Simulation summary

* KBaSb (F$\bar{4}$3m, no. 216): r2SCAN meta-GGA density 3.53 g/cm³, cohesive energy 2.79 eV/atom
* Li$_2$SrAuSb (I4mm, no. 107): r2SCAN meta-GGA density 5.79 g/cm³, energy above competing phases 147 meV/atom, cohesive energy 2.93 eV/atom, states at Fermi level 0.34 per eV per atom